Simulation summary

Q: What does r2SCAN give for Ti₇In₃ [#12]?
A: The density of states at the Fermi level is 0.62 per eV per atom.

Task: estimate the r2SCAN result for Ce₂Zn₁₇ [#166].
Answer: formation energy per atom -0.28 eV per atom